HgBe3Te4 (space group I-42m), (111) surface
functional: r2SCAN+rVV10
remark: may be polar
specific surface energy: 0.64 J m-2

B-Ta₂O₅, (111̄) facet
functional: DFT (r2SCAN)
specific surface energy: 1.13 J m-2

Ni4Zn3Ge (space group Im-3m), (211) surface, no spin
functional: DFT (r2SCAN)
specific surface energy: 1.60 J m-2

Cu₂Se (space group P4₃2₁2), (001) facet
functional: DFT (r2SCAN)
remark: perhaps lowered by a distortion
specific surface energy: 0.37 J m-2

YBiO₂Cl₂ (space group Pmm2), (001) facet
functional: DFT (r2SCAN)
specific surface energy: 0.08 J m-2

HgCdTa₂O₇ (space group Imma), (100) facet
functional: DFT (r2SCAN)
specific surface energy: 1.91 J m-2

Hf₂ON₂ (space group P1), (111) facet
functional: r2SCAN+rVV10
specific surface energy: 1.75 J m-2

Ta₄Ni₃Os₃Rh₂ (space group Pm), (011) facet, NSP calculation
functional: DFT (r2SCAN)
specific surface energy: 2.77 J m-2

Ga₄Sb₃As (space group P3m1), (112̄1) facet
functional: r2SCAN+rVV10
specific surface energy: 0.73 J m-2

FeGe (space group P4/mmm), (110) surface
functional: DFT (r2SCAN)
specific surface energy: 0.62 J m-2

CsCdP (space group Cmcm), (100) facet
functional: DFT (r2SCAN)
specific surface energy: 0.16 J m-2

Y₂Ge₂SCl (space group P4/nmm), (001) facet
functional: r2SCAN+rVV10
specific surface energy: 0.34 J m-2